{"compound": "bare Ru(0001) vs. methylated a-SiO2 as a SiOCH model (2.8 nm⁻² Si-CH3, 1.4 nm⁻² OH)", "system": "initial uptake of bis(ethylcyclopentadienyl)ruthenium after the inhibitor bis(dimethylamino)dimethylsilane (100 Pa; a layer with a one-molecule gap in each cell wherever it stays, which leaves SiOCH with none), under 10 Pa of precursor", "method": "transition-state theory on rev-vdW-DF2//r2SCAN+rVV10 (no better than guessing on published processes)", "remark": "this method missed its lab check on sticking probabilities; first steps on ideal surfaces, not a film's selectivity; one patch of a glass that a learned potential made; the limits are for a further step that takes 1 s or no time; the slab may have a lower form; this approach missed its lab check on selectivity; uptake on Ru(0001) may be too high; uptake on SiOCH may be too high", "lower bound on log10(r_uptake on Ru(0001) / r_uptake on SiOCH) at 150 °C": 19.1, "upper limit of log10(R_Ru(0001)/R_SiOCH) for uptake at 150 °C": 22.0}